First-principles data

gas-phase Ni(CO)(PH3) fragmentation yielding Ni(CO) and PH3 was studied in CCSD(T)//ωB97X-D3(BJ) (remark: not checked against measurements; some of this molecule's thresholds have a large triples correction), where its dissociation energy at 0 K equals 1.55 eV.
gas-phase SiFClBrI fragmenting into SiClBrI and atomic fluorine was studied in PBE0-D3(BJ)//ωB97X-D3(BJ) (remark: not checked against measurements), where its dissociation energy at 0 K equals 6.10 eV.
Within r²SCAN-D4//ωB97X-D3(BJ), the gas-phase dissociation CH3CF2CH3 → CH3CF2 + CH3 (parent molecule: 2,2-difluoropropane) (remark: not checked against measurements) is found to have a dissociation energy at 0 K of 3.69 eV.
the gas-phase dissociation BH(NMe2) → B(NMe2) + H was studied in PBE0-D3(BJ)//ωB97X-D3(BJ) (remark: not checked against measurements), where its dissociation energy at 0 K equals 3.14 eV.
the gas-phase dissociation WOF4(OMe2) → WF4(OMe2) + O was studied in r²SCAN-D4//ωB97X-D3(BJ) (remark: not checked against measurements), where its dissociation energy at 0 K equals 7.85 eV.
Within B2GP-PLYP-D3(BJ)//ωB97X-D3(BJ), gas-phase Ni(CO)(N2) fragmentation yielding Ni(N2) and CO (remark: not checked against measurements) is found to have a dissociation energy at 0 K of 2.63 eV.
the gas-phase dissociation GeMe2(tBu) → GeMe2 + tBu was studied in ωB97M-V//ωB97X-D3(BJ) (remark: not checked against measurements; a structure keeps a stray imaginary mode), where its dissociation energy at 0 K equals 1.65 eV.
Within B2GP-PLYP-D3(BJ)//ωB97X-D3(BJ), the gas-phase dissociation Rh(Me-amd)(CO)2 → Rh(Me-amd)(CO) + CO (Me-amd: N,N'-dimethylacetamidinato) (remark: not checked against measurements) is found to have a dissociation energy at 0 K of 2.38 eV.
Within B2GP-PLYP-D3(BJ)//ωB97X-D3(BJ), the gas-phase dissociation Si(OH)(OEt)2 → Si(OEt)2 + OH (remark: not checked against measurements) is found to have a dissociation energy at 0 K of 3.37 eV.
the gas-phase dissociation AlMe3(NH3) → AlMe2(NH3) + CH3 was studied in B2GP-PLYP-D3(BJ)//ωB97X-D3(BJ) (remark: not checked against measurements), where its dissociation energy at 0 K equals 3.61 eV.
Within r²SCAN-D4//ωB97X-D3(BJ), the gas-phase dissociation Hf(vinyl)Cl3 → Hf(vinyl)Cl2 + Cl (remark: not checked against measurements) is found to have a dissociation energy at 0 K of 5.24 eV.
the gas-phase dissociation InF(OH) → In(OH) + F was studied in CCSD(T)//ωB97X-D3(BJ) (remark: not checked against measurements), where its dissociation energy at 0 K equals 2.79 eV.
the gas-phase dissociation Mg(OEt)2 → Mg(OEt) + OEt was studied in PBE0-D3(BJ)//ωB97X-D3(BJ) (remark: not checked against measurements; a structure keeps a stray imaginary mode), where its dissociation energy at 0 K equals 3.71 eV.
the gas-phase dissociation SnMe3(NEt2) → SnMe2(NEt2) + CH3 was studied in ωB97M-V//ωB97X-D3(BJ) (remark: not checked against measurements), where its dissociation energy at 0 K equals 2.87 eV.
Within r²SCAN-D4//ωB97X-D3(BJ), gas-phase CH2NH2 fragmenting into NH2CH and atomic hydrogen (parent molecule: aminomethyl radical) (remark: not checked against measurements) is found to have a dissociation energy at 0 K of 3.34 eV.
the gas-phase dissociation PMe2(OSiMe3) → PMe2 + OSiMe3 was studied in PBE0-D3(BJ)//ωB97X-D3(BJ) (remark: not checked against measurements), where its dissociation energy at 0 K equals 4.10 eV.
Within PBE0-D3(BJ)//ωB97X-D3(BJ), gas-phase SnF2(OH)2 fragmenting into SnF(OH)2 and atomic fluorine (remark: not checked against measurements) is found to have a dissociation energy at 0 K of 4.54 eV.
the scission of a free Ge2H6 molecule yielding two separate GeH3 fragments was studied in B2GP-PLYP-D3(BJ)//ωB97X-D3(BJ) (remark: not checked against measurements), where its dissociation energy at 0 K equals 3.01 eV.
Within PBE0-D3(BJ)//ωB97X-D3(BJ), gas-phase MoCl5(NH2) fragmentation yielding MoCl5 and NH2 (remark: not checked against measurements) is found to have a dissociation energy at 0 K of 1.38 eV.
Within PBE0-D3(BJ)//ωB97X-D3(BJ), the gas-phase dissociation PdCl2(PMe3) → PdCl(PMe3) + Cl (remark: not checked against measurements) is found to have a dissociation energy at 0 K of 3.29 eV.
the gas-phase dissociation AcOEt → CH3C(O)OCH2 + CH3 (parent molecule: ethyl acetate) was studied in CCSD(T)//ωB97X-D3(BJ) (remark: not checked against measurements; a structure keeps a stray imaginary mode), where its dissociation energy at 0 K equals 3.80 eV.
Within CCSD(T)//ωB97X-D3(BJ), the gas-phase dissociation Ir(C2H4)2 → Ir(C2H4) + C2H4 (remark: not checked against measurements) is found to have a dissociation energy at 0 K of 2.18 eV.
Within r²SCAN-D4//ωB97X-D3(BJ), the gas-phase dissociation Zr(vinyl)4 → Zr(vinyl)3 + C2H3 (remark: not checked against measurements) is found to have a dissociation energy at 0 K of 3.01 eV.
Within ωB97M-V//ωB97X-D3(BJ), the gas-phase dissociation MoCpMe → MoMe + Cp (remark: not checked against measurements) is found to have a dissociation energy at 0 K of 3.33 eV.
Within PBE0-D3(BJ)//ωB97X-D3(BJ), the gas-phase dissociation Sb(SiH3) → Sb + SiH3 (remark: not checked against measurements) is found to have a dissociation energy at 0 K of 2.23 eV.
Within CCSD(T)//ωB97X-D3(BJ), the gas-phase dissociation Ca(O2CH)2 → Ca(O2CH) + O2CH (remark: not checked against measurements) is found to have a dissociation energy at 0 K of 5.97 eV.
Within r²SCAN-D4//ωB97X-D3(BJ), the gas-phase dissociation BCl2(SMe) → BCl2 + SMe (remark: not checked against measurements) is found to have a dissociation energy at 0 K of 4.22 eV.
Within PBE0-D3(BJ)//ωB97X-D3(BJ), the gas-phase dissociation RhCp(PF3) → RhCp + PF3 (remark: not checked against measurements; a ground state's spin is unsure) is found to have a dissociation energy at 0 K of 1.93 eV.
gas-phase CrOF3 fragmenting into CrOF2 and atomic fluorine was studied in CCSD(T)//ωB97X-D3(BJ) (remark: not checked against measurements; some of this molecule's thresholds have a large triples correction), where its dissociation energy at 0 K equals 3.66 eV.
the gas-phase dissociation NiO2 → NiO + O was studied in PBE0-D3(BJ)//ωB97X-D3(BJ) (remark: not checked against measurements; a ground state's spin is unsure), where its dissociation energy at 0 K equals 3.08 eV.
the gas-phase dissociation HfF3(NH2) → HfF3 + NH2 was studied in ωB97M-V//ωB97X-D3(BJ) (remark: not checked against measurements), where its dissociation energy at 0 K equals 4.67 eV.
gas-phase CHClI2 fragmenting into CHI2 and atomic chlorine was studied in PBE0-D3(BJ)//ωB97X-D3(BJ) (remark: not checked against measurements), where its dissociation energy at 0 K equals 3.05 eV.